Computed values

crystal, space group, functional, reflectivity (450 nm) [%], reflectivity (550 nm) [%], reflectivity (633 nm) [%], reflectivity (650 nm) [%]
LaRh2Ga2, P4/nmm, r2SCAN, 54, 57, 52, 52
SrPd9Ge3, C2/m, r2SCAN, 52, 58, 61, 61
Ca8In, I4/mmm, r2SCAN, 52, 69, 72, 73
Sm2CoGa8, P4/mmm, r2SCAN, 60, 61, 65, 64